First-principles data

Q: What does r²SCAN give for Sr2MgSnS5 (Cmc21)?
A: The zz component of the Mg electric-field-gradient tensor in its principal axis system is 1.12 ×10²¹ V/m², the EFG asymmetry parameter η at the Mg site is 0.19, the magnitude of the Mg quadrupole coupling constant is 5.39 MHz, the frequency of the uppermost Mg NQR line is 1.61 MHz, the zz component of the Sn electric-field-gradient tensor in its principal axis system is -5.99 ×10²¹ V/m² and the EFG asymmetry parameter η at the Sn site is 0.80.